Computed values

Task: estimate the r2SCAN+rVV10 result for the (001) HfTi4N5 surface (Immm) (t_film = 22.7 Å) (remark: doubtful: it includes the strain energy of another functional's geometry).
Answer: surface energy 3.2 J/m2